Relaxed structures from a DFT study of these cases:
- Rh in place of one Cu atom in the top plane of the Cu(111) surface
- Rh in place of one Cu atom 2.1 Å below the Cu(111) surface
- Rh in place of one Cu atom 4.1 Å below the Cu(111) surface

They can include metastable forms, forms that only their symmetry keeps from distorting, and reference structures, such as a clean host or a free molecule. Many lattices were held, and may come from another functional. Learned potentials proposed many of the starting structures, and made any amorphous part.

A slab (53 Cu and 1 Rh atoms), relaxed in rev-vdW-DF2 with the first 18 atoms held:
54
Lattice="7.6515 0 0 -3.8258 6.6264 0 0 0 23.9" pbc="T T F"
Cu 0 0 5.5
Cu 2.55 0 5.5
Cu 5.101 0 5.5
Cu -1.275 2.209 5.5
Cu 1.275 2.209 5.5
Cu 3.826 2.209 5.5
Cu -2.55 4.418 5.5
Cu 0 4.418 5.5
Cu 2.55 4.418 5.5
Cu 0 1.472 7.583
Cu 2.551 1.472 7.583
Cu 5.101 1.472 7.583
Cu -1.275 3.681 7.583
Cu 1.275 3.681 7.583
Cu 3.826 3.681 7.583
Cu -2.551 5.89 7.583
Cu 0 5.89 7.583
Cu 2.55 5.89 7.583
Cu 1.274 0.735 9.673
Cu 3.823 0.737 9.671
Cu 6.376 0.737 9.671
Cu -0.003 2.942 9.671
Cu 2.55 2.942 9.671
Cu 5.099 2.944 9.676
Cu -1.279 5.153 9.671
Cu 1.273 5.153 9.667
Cu 3.827 5.153 9.671
Cu 5.097 -0.001 11.757
Cu 1.273 2.208 11.764
Cu 3.823 2.207 11.771
Cu 6.373 2.207 11.771
Cu -0.005 4.414 11.757
Cu 2.548 4.414 11.757
Cu 5.098 4.414 11.771
Cu -1.277 6.624 11.764
Cu 3.822 6.624 11.764
Cu 1.27 3.674 13.835
Cu -0.008 5.888 13.835
Cu 2.548 5.888 13.835
Cu -0.008 1.471 13.854
Cu 2.548 1.47 13.854
Cu 5.095 1.469 13.859
Cu -1.281 3.677 13.859
Cu 3.821 3.677 13.859
Cu -2.555 5.884 13.854
Cu 1.269 0.732 15.917
Cu 3.808 0.743 15.932
Cu 6.377 0.743 15.932
Cu -0.013 2.926 15.933
Cu 2.548 2.926 15.932
Cu 5.094 2.94 15.918
Rh 1.267 5.149 15.929
Cu -1.298 5.151 15.932
Cu 3.832 5.151 15.932

A slab (53 Cu and 1 Rh atoms), relaxed in rev-vdW-DF2 with the first 18 atoms held:
54
Lattice="7.6515 0 0 -3.8258 6.6264 0 0 0 23.9" pbc="T T F"
Cu 0 0 5.5
Cu 2.55 0 5.5
Cu 5.101 0 5.5
Cu -1.275 2.209 5.5
Cu 1.275 2.209 5.5
Cu 3.826 2.209 5.5
Cu -2.55 4.418 5.5
Cu 0 4.418 5.5
Cu 2.55 4.418 5.5
Cu 0 1.472 7.583
Cu 2.551 1.472 7.583
Cu 5.101 1.472 7.583
Cu -1.275 3.681 7.583
Cu 1.275 3.681 7.583
Cu 3.826 3.681 7.583
Cu -2.551 5.89 7.583
Cu 0 5.89 7.583
Cu 2.55 5.89 7.583
Cu 1.276 0.735 9.668
Cu 3.825 0.738 9.67
Cu 6.374 0.735 9.668
Cu -0.001 2.947 9.668
Cu 2.551 2.945 9.673
Cu 5.099 2.945 9.673
Cu -1.277 5.152 9.67
Cu 1.276 5.152 9.67
Cu 3.825 5.152 9.674
Cu 2.543 0.003 11.749
Cu 5.106 0.003 11.749
Cu -0.001 4.409 11.749
Cu 1.275 2.209 11.755
Cu 3.825 2.21 11.767
Cu 6.374 2.209 11.755
Cu 2.551 4.415 11.767
Cu 5.099 4.415 11.767
Cu 3.825 6.625 11.755
Cu -0.001 1.472 13.842
Cu 2.539 1.493 13.849
Cu 5.109 1.493 13.849
Cu -1.291 3.66 13.85
Cu 1.287 3.66 13.85
Cu -2.576 5.887 13.849
Cu 2.573 5.887 13.849
Cu 3.824 3.679 13.856
Rh -0.002 5.889 13.875
Cu 1.267 0.74 15.907
Cu 6.382 0.74 15.907
Cu 3.825 0.76 15.947
Cu -0.001 2.936 15.908
Cu 2.553 2.946 15.932
Cu 5.096 2.946 15.932
Cu -1.299 5.14 15.947
Cu 1.297 5.14 15.947
Cu 3.824 5.149 15.931

A slab (53 Cu and 1 Rh atoms), relaxed in rev-vdW-DF2 with the first 18 atoms held:
54
Lattice="7.6515 0 0 -3.8258 6.6264 0 0 0 23.9" pbc="T T F"
Cu 0 0 5.5
Cu 2.55 0 5.5
Cu 5.101 0 5.5
Cu -1.275 2.209 5.5
Cu 1.275 2.209 5.5
Cu 3.826 2.209 5.5
Cu -2.55 4.418 5.5
Cu 0 4.418 5.5
Cu 2.55 4.418 5.5
Cu 0 1.472 7.583
Cu 2.551 1.472 7.583
Cu 5.101 1.472 7.583
Cu -1.275 3.681 7.583
Cu 1.275 3.681 7.583
Cu 3.826 3.681 7.583
Cu -2.551 5.89 7.583
Cu 0 5.89 7.583
Cu 2.55 5.89 7.583
Cu 1.276 0.737 9.669
Cu 3.825 0.737 9.677
Cu 6.374 0.737 9.67
Cu -0.001 2.936 9.659
Cu 2.551 2.944 9.677
Cu 5.099 2.944 9.677
Cu -1.283 5.158 9.66
Cu 1.282 5.158 9.66
Cu 3.825 5.152 9.67
Cu 2.54 0.018 11.769
Cu 5.11 0.018 11.769
Cu 7.651 -0.001 11.764
Cu 1.286 2.19 11.769
Cu 3.825 2.208 11.766
Cu 6.364 2.19 11.769
Rh -0.001 4.417 11.786
Cu 2.571 4.416 11.769
Cu 5.079 4.416 11.769
Cu -0.001 1.474 13.854
Cu 2.552 1.473 13.865
Cu 5.097 1.473 13.865
Cu -1.286 3.675 13.893
Cu 1.284 3.675 13.893
Cu 3.825 3.677 13.866
Cu -2.55 5.889 13.855
Cu -0.001 5.9 13.893
Cu 2.548 5.889 13.855
Cu 1.273 0.735 15.921
Cu 3.825 0.742 15.939
Cu 6.377 0.735 15.921
Cu -0.001 2.943 15.941
Cu 2.555 2.941 15.939
Cu 5.095 2.941 15.939
Cu -1.277 5.154 15.941
Cu 1.276 5.154 15.941
Cu 3.825 5.155 15.921
